r2SCAN fit to orders predicts that Bi2Mn2Se5 [R-3m] (transition: Néel) has a Curie-Weiss temperature from energy mapping of -1844 K.
r2SCAN+rVV10 gives IrSCl3 [Cm] a formation energy of -0.65 eV per atom.
PBE gives CeIr3Si2 [Imma] a theoretical density of 12.93 g/cm3, an energy relative to the most stable decomposition products of -22 meV/atom, an energy of cohesion of 6.84 eV per atom and a density of states at the Fermi level of 0.91 per eV per atom.
r2SCAN gives ReGa4 [P4/mmm] an atomic volume of 18.4 Å3/atom.
r2SCAN predicts that Li8GdAg [P4mm] has a net magnetic moment μ of 0.00 μB/atom.
r2SCAN gives Sc2FeAl [Fm-3m] a net magnetic moment μ of 0.00 μB/atom.
vdW-DF3-opt2 gives LiCdCl3 [R-3m] a formation energy of -1.42 eV per atom.
HSEsol gives CdAlGeN3 [Cc] a computed band gap of 2.95 eV.
r2SCAN+U predicts that FePdF5 [C2221] has a theoretical density of 4.77 g/cm3 and an energy relative to the most stable decomposition products of 34 meV/atom.
r2SCAN+U gives NaMnP2O7 [P1] a net magnetic moment μ of 0.00 μB/atom.
r2SCAN predicts that LaPt5Ge [R-3m] has an atomic volume of 18.0 Å3/atom.
r2SCAN predicts that Mg7Ag13 [P2/m] has a formation energy of -0.13 eV per atom.